{"formula": "HfO2 (hafnium oxide)", "case": "knocked-on oxygen atom, m-phase (baddeleyite, a < b < c, β = 99°), PKA coordinated by 4 Hf, 192 atoms, T = 0 K, recoil along [1 0.58 -0.25] at 31° to a bonded-neighbour direction, passing 1.0 Å from the O atom 2.8 Å downrange, one trajectory, E_PKA = 35.7 eV", "xc": "HSE06 on r2SCAN geometries", "remark": "not checked against measurements", "stored energy E_stored of the displacement damage after structural relaxation [eV]": 5.52}